Simulation summary

We ran PBEsol + harmonic transition-state theory on rescaled r2SCAN geometries and vibrations on Cl_i migration in orthorhombic dinickel silicide [Pnma, orthorhombic] (along the fastest direction [010], p(Cl2) = 1 bar, assuming a dilute solution and no compound formation) (remark: not checked against measurements; the small cell strains the interstitial, raising its energy; the small cell strains the saddle, raising its energy; an unconverged hop may be higher) and found that its log10 permeability in atoms/(m·s) at 100 °C is -68.0, its log10 permeability in atoms/(m·s) at 400 °C is -29.9 and its log10 permeability in atoms/(m·s) at 800 °C is -12.2.